{"compound": "Mn7OsIr2Ga2", "space_group": "P-4m2", "method": "DFT-r2SCAN", "ρ [g/cm³]": 10.98, "energy above the lowest-energy combination of other phases [meV per atom]": -8, "E_coh [eV atom⁻¹]": 4.57, "total DOS at the Fermi energy [per eV per atom]": 0.35}
{"compound": "monoclinic NiB3", "space_group": "No. 4", "method": "DFT-r2SCAN", "ρ [g/cm³]": 4.79, "energy above the lowest-energy combination of other phases [meV per atom]": 87, "E_coh [eV atom⁻¹]": 5.84, "total DOS at the Fermi energy [per eV per atom]": 0.28}
{"compound": "hexagonal Y3WN5", "space_group": "No. 186", "system": "no spin", "method": "DFT-r2SCAN", "ρ [g/cm³]": 6.31, "E_coh [eV atom⁻¹]": 6.46}
{"compound": "Ba3RuO5", "space_group": "C2/m", "method": "DFT-r2SCAN", "ρ [g/cm³]": 6.57, "energy above the lowest-energy combination of other phases [meV per atom]": -6, "E_coh [eV atom⁻¹]": 5.36, "total DOS at the Fermi energy [per eV per atom]": 0.22}
{"compound": "hexagonal GeN", "space_group": "No. 194", "method": "DFT-r2SCAN", "ρ [g/cm³]": 5.31, "E_coh [eV atom⁻¹]": 4.26}
{"compound": "monoclinic Fe2CuAuP2", "space_group": "No. 11", "method": "r2SCAN+rVV10", "ρ [g/cm³]": 9.32, "energy above the lowest-energy combination of other phases [meV per atom]": 182, "E_coh [eV atom⁻¹]": 4.30, "total DOS at the Fermi energy [per eV per atom]": 0.38}
{"compound": "hexagonal MnFeGe2", "space_group": "No. 191", "method": "DFT-r2SCAN", "ρ [g/cm³]": 7.14, "energy above the lowest-energy combination of other phases [meV per atom]": 77, "E_coh [eV atom⁻¹]": 3.95, "total DOS at the Fermi energy [per eV per atom]": 0.41}
{"compound": "Ni2IrO5", "space_group": "P-1", "method": "r2SCAN+U", "ρ [g/cm³]": 7.73, "total DOS at the Fermi energy [per eV per atom]": 0.032}
{"compound": "tetragonal MnInAl2", "space_group": "No. 129", "method": "DFT-r2SCAN", "ρ [g/cm³]": 5.29, "energy above the lowest-energy combination of other phases [meV per atom]": 29, "E_coh [eV atom⁻¹]": 3.37, "total DOS at the Fermi energy [per eV per atom]": 0.36}
{"compound": "Pb3TiO5", "space_group": "P21", "method": "r2SCAN+rVV10", "ρ [g/cm³]": 8.02, "energy above the lowest-energy combination of other phases [meV per atom]": 47, "E_coh [eV atom⁻¹]": 5.13}
{"compound": "orthorhombic SrW5Ge3", "space_group": "No. 63", "method": "DFT-r2SCAN", "ρ [g/cm³]": 12.39, "energy above the lowest-energy combination of other phases [meV per atom]": 293, "E_coh [eV atom⁻¹]": 5.82, "total DOS at the Fermi energy [per eV per atom]": 0.40}
{"compound": "cubic TcO3", "space_group": "No. 221", "method": "DFT-HSE06", "ρ [g/cm³]": 4.77, "energy above the lowest-energy combination of other phases [meV per atom]": 119}
{"compound": "orthorhombic K2MnTe2", "space_group": "No. 72", "method": "r2SCAN+rVV10", "ρ [g/cm³]": 3.64, "energy above the lowest-energy combination of other phases [meV per atom]": -37, "E_coh [eV atom⁻¹]": 3.14}
{"compound": "B3 ZnO", "method": "DFT-r2SCAN", "ρ [g/cm³]": 5.73, "energy above the lowest-energy combination of other phases [meV per atom]": 9, "E_coh [eV atom⁻¹]": 3.78, "experiment": "ZnO (P63mc): cohesive energy 3.78 eV per atom (printed per chemical bond, four bonds per atom pair); ZnO (phase not stated): density 5606 kg/m³ (hexagonal)"}
{"compound": "tetragonal MnO2", "space_group": "No. 87", "method": "DFT-r2SCAN", "ρ [g/cm³]": 4.32, "energy above the lowest-energy combination of other phases [meV per atom]": 15, "E_coh [eV atom⁻¹]": 4.96, "experiment": "density 4.21 g/cm³ (α); MnO2 (phase not stated): cohesive energy 1299.1 kJ/mol (enthalpy of atomisation at 298 K)"}
{"compound": "HfV2O5", "space_group": "Cmc21", "method": "r2SCAN+U", "ρ [g/cm³]": 6.06, "energy above the lowest-energy combination of other phases [meV per atom]": 54}
{"compound": "ZrSi6", "space_group": "C2/m", "method": "DFT-r2SCAN", "ρ [g/cm³]": 3.15, "energy above the lowest-energy combination of other phases [meV per atom]": 216, "E_coh [eV atom⁻¹]": 4.88, "total DOS at the Fermi energy [per eV per atom]": 0.21}
{"compound": "triclinic Cr2SiBi", "space_group": "No. 2", "method": "r2SCAN+rVV10", "ρ [g/cm³]": 7.65, "energy above the lowest-energy combination of other phases [meV per atom]": 89, "E_coh [eV atom⁻¹]": 3.79, "total DOS at the Fermi energy [per eV per atom]": 0.44}
{"compound": "tetragonal Au7Sn2C", "space_group": "No. 131", "method": "DFT-r2SCAN", "ρ [g/cm³]": 14.04, "energy above the lowest-energy combination of other phases [meV per atom]": 300, "E_coh [eV atom⁻¹]": 3.56, "total DOS at the Fermi energy [per eV per atom]": 0.33}
{"compound": "orthorhombic MnGa2Si3", "space_group": "No. 60", "method": "DFT-r2SCAN", "ρ [g/cm³]": 5.42, "energy above the lowest-energy combination of other phases [meV per atom]": 142, "E_coh [eV atom⁻¹]": 3.79, "total DOS at the Fermi energy [per eV per atom]": 0.31}
{"compound": "monoclinic BiSc2O5", "space_group": "No. 7", "method": "r2SCAN+rVV10", "ρ [g/cm³]": 6.14, "energy above the lowest-energy combination of other phases [meV per atom]": 48, "E_coh [eV atom⁻¹]": 5.99}
{"compound": "monoclinic RuIrO5", "space_group": "No. 14", "method": "r2SCAN+rVV10", "ρ [g/cm³]": 8.28, "energy above the lowest-energy combination of other phases [meV per atom]": 71, "E_coh [eV atom⁻¹]": 4.98, "total DOS at the Fermi energy [per eV per atom]": 0.45}
{"compound": "hexagonal Pr2Co12P7", "space_group": "No. 174", "method": "DFT-r2SCAN", "ρ [g/cm³]": 7.72, "energy above the lowest-energy combination of other phases [meV per atom]": 12, "total DOS at the Fermi energy [per eV per atom]": 0.39}
{"compound": "triclinic Sr2LaTaO6", "space_group": "No. 1", "method": "DFT-r2SCAN", "ρ [g/cm³]": 6.54, "energy above the lowest-energy combination of other phases [meV per atom]": 9, "E_coh [eV atom⁻¹]": 6.62}
{"compound": "orthorhombic CsSrI3", "space_group": "No. 62", "method": "DFT-r2SCAN", "ρ [g/cm³]": 3.96, "energy above the lowest-energy combination of other phases [meV per atom]": 5, "E_coh [eV atom⁻¹]": 3.16, "experiment": "CsSrI3 (Cmcm): density 4.25 g/cm³ (single crystal, Eu-doped)"}
{"compound": "tetragonal CoZn", "space_group": "No. 129", "method": "DFT-r2SCAN", "ρ [g/cm³]": 8.44, "energy above the lowest-energy combination of other phases [meV per atom]": 59, "E_coh [eV atom⁻¹]": 3.10, "total DOS at the Fermi energy [per eV per atom]": 0.60}
{"compound": "Sn", "space_group": "P6/mmm", "method": "r2SCAN+U+rVV10", "ρ [g/cm³]": 7.29, "total DOS at the Fermi energy [per eV per atom]": 0.464, "experiment": "Sn (β (white), I41/amd): density 7290 kg/m³ (293 K)"}
{"compound": "triclinic K2Cd4MnO4(ClO4)(OH)8", "space_group": "No. 1", "method": "DFT-r2SCAN", "ρ [g/cm³]": 3.56, "energy above the lowest-energy combination of other phases [meV per atom]": 38, "E_coh [eV atom⁻¹]": 3.46}
{"compound": "cubic ordered In0.25Ga0.75As", "space_group": "No. 215", "method": "r2SCAN+rVV10", "ρ [g/cm³]": 5.43, "energy above the lowest-energy combination of other phases [meV per atom]": 20, "E_coh [eV atom⁻¹]": 3.40}
{"compound": "orthorhombic Zn3HfO5", "space_group": "No. 62", "method": "DFT-r2SCAN", "ρ [g/cm³]": 7.17, "E_coh [eV atom⁻¹]": 5.09}
{"compound": "triclinic Sn2MoTe5", "space_group": "No. 2", "method": "r2SCAN+rVV10", "ρ [g/cm³]": 6.39, "energy above the lowest-energy combination of other phases [meV per atom]": 156, "E_coh [eV atom⁻¹]": 3.29, "total DOS at the Fermi energy [per eV per atom]": 0.10}
{"compound": "monoclinic CuIn3Te5", "space_group": "No. 5", "method": "r2SCAN+rVV10", "ρ [g/cm³]": 5.85, "energy above the lowest-energy combination of other phases [meV per atom]": 4, "E_coh [eV atom⁻¹]": 3.12, "experiment": "CuIn3Te5 (sphalerite, F-43m): density 5.94 g/cm³ (experimental, not X-ray)"}